Simulation summary

| Crystal | Space group | Functional | E_mix (ref. Ba2SrCaSe3S and Ba2PbCaSe3S, both P1) [meV atom⁻¹] |
|---|---|---|---|
| Ba4SrPbCa2Se6S2 | P1 | DFT-PBEsol | 0.506 |